We ran transition-state theory on r2SCAN+rVV10 on the reaction Ga(CH3)3(g) + H* → Ga(CH3)2* + CH4(g) (exchange with a surface group; the two bonds swap partners) at a surface Si atom on H-terminated Si(111) (1.15 nm² surface cell) (remark: not checked against measurements) and found that its decadic logarithm of the rate per available site in 1/s, from the gas phase over the barrier, at 1 Torr and 400 °C is -6.1, its decadic logarithm of the rate per available site in 1/s, from the gas phase over the barrier, at 1 Torr and 600 °C is -4.7, its decadic logarithm of the rate per available site in 1/s, from the gas phase over the barrier, at 1 Torr and 800 °C is -3.7, its decadic logarithm of the rate per available site in 1/s, from the gas phase over the barrier, at 1 Torr and 1000 °C is -3.0, its log10 of the rate constant in s⁻¹ from the adsorbed state at 400 °C is 3.4 and its log10 of the rate constant in s⁻¹ from the adsorbed state at 600 °C is 5.3. We ran transition-state theory on HSE06-D3(BJ)//r2SCAN+rVV10 with a ωB97M-V cluster correction on the etch step Br2(g) → Br (on a further Br) + Br (on the site's neighbour Br and a further Br), with none of the surface's bonds parted (the first reaction of Br2 near the Ge-Ge back bond of (*Ge)3GeBr) on (111)-oriented germanium in which every top surface atom carries one Br atom (1.25 nm² surface cell) (remark: r2SCAN+rVV10 missed its lab check on barriers; a lower path may exist; another bond may react more easily) and found that its log base 10 of the number of barrier crossings per second per open site from the gas at 25 °C and 1 Torr is -45.2, its log base 10 of the number of barrier crossings per second per open site from the gas at 250 °C and 1 Torr is -25.0, its log base 10 of the number of barrier crossings per second per open site from the gas at 600 °C and 1 Torr is -14.0, its log10 of the rate constant in s⁻¹ for reaction from the adsorbed state at 25 °C is -37.7 and its log10 of the rate constant in s⁻¹ for reaction from the adsorbed state at 250 °C is -16.4. We ran transition-state theory on HSE06-D3(BJ)//r2SCAN+rVV10 with a ωB97M-V cluster correction on the etch step (*O)3SiF + HF(g) → (*O)2SiF2 + *OH (HF breaking the Si-O back bond; biaxially strained by -4%) on (101) surface of α-cristobalite SiO2 with a single-silanol density of 4.9 nm⁻² (1.50 nm² surface cell) (remark: r2SCAN+rVV10 missed its lab check on barriers) and found that its log base 10 of the number of barrier crossings per second per open site from the gas at 250 °C and 1 Torr is -8.0, its log base 10 of the number of barrier crossings per second per open site from the gas at 600 °C and 1 Torr is -3.7, its log10 of the rate constant in s⁻¹ for reaction from the adsorbed state at 25 °C is -15.9, its log10 of the rate constant in s⁻¹ for reaction from the adsorbed state at 250 °C is -3.8 and its log10 of the rate constant in s⁻¹ for reaction from the adsorbed state at 600 °C is 2.7. When the reaction Si-N-H* + WF6 → Si-N-WF5* + HF (next cycle's ligand exchange; following N-H* + SiCl4 → N-SiCl3* + HCl and then N-SiCl3* + NH3 → N-SiCl2(NH2)* + HCl and then N-SiCl2(NH2)* + NH3 → N-SiCl(NH2)2* + HCl and then N-SiCl(NH2)2* + NH3 → N-Si(NH2)3* + HCl; the grafted Si is bonded to one NH of the surface) on NH2/NH-terminated β-Si3N4(0001) (6.0 and 6.0 nm⁻², respectively) (1.50 nm² supercell) is calculated with transition-state theory on r2SCAN+rVV10 (remark: this method missed its lab check on barriers), the decadic logarithm of the rate of passage over the barrier (s⁻¹ per empty site) starting from gas at 1 Torr and 200 °C is 0.2, the decadic logarithm of the rate of passage over the barrier (s⁻¹ per empty site) starting from gas at 1 Torr and 300 °C is 0.1, the decadic logarithm of the rate of passage over the barrier (s⁻¹ per empty site) starting from gas at 1 Torr and 400 °C is 0.0, the log10 of the rate constant (s⁻¹) for reaction from the adsorbed state at 100 °C is -1.0, the log10 of the rate constant (s⁻¹) for reaction from the adsorbed state at 200 °C is 2.0 and the log10 of the rate constant (s⁻¹) for reaction from the adsorbed state at 300 °C is 4.0.